Computed values

| Formula | Symmetry | System | Functional | Result |
|---|---|---|---|---|
| TlPbI$_3$ (thallium lead triiodide) | #63 | - | DFT (r2SCAN) | conduction-band effective mass 0.37 m0 |
| wurtzite zinc monosulfide(11$\bar{2}$0) slab | - | film thickness 7.7 Å | DFT (PBE) | average nearest-neighbor distance ⟨d$_{NN}$⟩ 2.292 angstrom; height difference between the highest and lowest nuclei in the film 6.032 angstrom; minimum atomic pair distance r$_{min}$ 2.264 angstrom |